Calculated properties

Compound, System, Method, Change in zero-point energy from the adsorbed reactant to the transition state [eV], Transition-state ZPVE relative to that of the separated reactants [eV], ZPE correction to the reactant adsorption energy [eV]
"Si(100)-(2×1), with one H on each dimer atom", "etch step (*Si)2(*SiH)Si• + IF5(g) → (*Si)2(*SiH)SiF + IF4(g) (the dangling bond taking F from IF5), 1.18 nm² cell", r²SCAN+rVV10, -0.06, -0.05, 0.01